DFT results

- MoWO6 (P4mm): DFT (PBE) (remark: doubtful) length of lattice vector c 4.106 Å
- ordered In$_{0.25}$Ga$_{0.75}$Se$_{0.5}$S$_{0.5}$ (P3m1, #156), antimony on the sulfur site (next to 3 Ga), 12.5% Sb: PBE+D3(BJ) (remark: doubtful) length of lattice vector c 15.77 Å, relative change in volume per atom 1.946 %